Calculated properties

Within DFT (r2SCAN), Ti substituting for Si at the 90° Shockley partial in Si in Fd-3m (Burgers vector 1/6⟨112⟩, line along ⟨110⟩, glide plane (111), core structure: glide set, with the double-period reconstruction, one defect per 15.4 Å of line) (remark: this method missed its lab check) is found to have a binding energy to the dislocation (positive if they attract, Fermi level 0.07 eV above the valence band) of 1.02 eV and a binding energy to the dislocation (positive if they attract, Fermi level 0.59 eV above the valence band) of 1.03 eV.